Crystal  Space group  Functional  Calculated VBM–CBM gap [eV]
In2AlP2As  I-4m2  HSE06 hybrid DFT  1.74